According to rev-vdW-DF2, an ordered monolayer of the thiol C6HF5S (R-SH → RS* + H*, R = pentafluorophenyl, H* on a surface anion) on bare anatase TiO2(101) (2.07 molecules per nm², 2 per cell) (remark: this kind of calculation missed its lab check; such changes were mostly too negative) has a ΔΦ (vacuum level shift, no band bending) of 0.39 eV.